Simulation summary

crystal; symmetry; system; theory; average DOS within approximately ±0.4 eV of the Fermi level [states/eV per atom]
S3Sc2Zr; P6_3/mmc; neutral S vacancy (V_{S}) (next to 3 Sc and 3 Zr), simulation box of 36 atoms; GGA-PBEsol; 0.499